Simulation summary

compound  symmetry  system  method  result
S8 Sn1 V4  F-43m  -  r²SCAN  mean on site force constant (Sn) 215 N/m; mean on site force constant (V) 175 N/m; mean on site force constant (S) 144 N/m
orthorhombic palladium diselenide  -  holes  HSE06+SOC  Seebeck coefficient at 600 K (doping 1e+18 per cm³) 418 μV/K; Seebeck coefficient at 600 K (doping 1e+19 per cm³) 384 μV/K; Seebeck coefficient at 600 K (doping 1e+20 per cm³) 193 μV/K; Seebeck coefficient at 600 K (doping 1e+21 per cm³) 47 μV/K